Computed values

DFT (r2SCAN) predicts that Al<sub>3</sub>B<sub>5</sub>N<sub>8</sub> [#8] has a shortest B–neighbor distance in the first coordination shell of 1.575 Å and a maximum first-shell B–neighbour separation r<sub>max</sub> of 1.712 Å.
rev-vdW-DF2 gives AlBN<sub>2</sub> [#6] a shortest B–neighbor distance in the first coordination shell of 1.376 Å and a maximum first-shell B–neighbour separation r<sub>max</sub> of 1.376 Å.
PBE+D3(BJ) gives AlB<sub>5</sub>N<sub>3</sub>P<sub>3</sub> [#8] a shortest B–neighbor distance in the first coordination shell of 1.393 Å and a maximum first-shell B–neighbour separation r<sub>max</sub> of 1.880 Å.
PBE+D3(BJ) gives SbB<sub>7</sub>N<sub>8</sub> [#8] a shortest B–neighbor distance in the first coordination shell of 1.427 Å and a maximum first-shell B–neighbour separation r<sub>max</sub> of 1.473 Å.
DFT-PBEsol gives AlAuRu<sub>3</sub>B<sub>7</sub> [#6] a shortest B–neighbor distance in the first coordination shell of 1.773 Å and a maximum first-shell B–neighbour separation r<sub>max</sub> of 2.208 Å.
DFT-PBE predicts that MnFe2CoB2 [Cm] has a shortest B–neighbor distance in the first coordination shell of 2.086 Å and a maximum first-shell B–neighbour separation r<sub>max</sub> of 2.168 Å.
DFT-PBEsol predicts that MoCrB8 [C2/m] has a shortest B–neighbor distance in the first coordination shell of 1.739 Å and a maximum first-shell B–neighbour separation r<sub>max</sub> of 2.268 Å.
DFT-PBEsol predicts that ordered Mo<sub>0.5</sub>W<sub>0.5</sub>B<sub>4</sub> [#12] has a shortest B–neighbor distance in the first coordination shell of 1.778 Å and a maximum first-shell B–neighbour separation r<sub>max</sub> of 1.936 Å.
DFT-PBEsol predicts that CrMnB8 [C2/m] has a shortest B–neighbor distance in the first coordination shell of 1.712 Å and a maximum first-shell B–neighbour separation r<sub>max</sub> of 2.190 Å.
PBE+D3(BJ) gives GaB5N3Sb3 [C2] a shortest B–neighbor distance in the first coordination shell of 1.382 Å and a maximum first-shell B–neighbour separation r<sub>max</sub> of 1.540 Å.
DFT-PBEsol gives FeCo2NiB2 [Cm] a shortest B–neighbor distance in the first coordination shell of 2.085 Å and a maximum first-shell B–neighbour separation r<sub>max</sub> of 2.136 Å.
DFT-PBEsol predicts that Sc<sub>3</sub>BN<sub>4</sub> [#6] has a shortest B–neighbor distance in the first coordination shell of 1.421 Å and a maximum first-shell B–neighbour separation r<sub>max</sub> of 1.493 Å.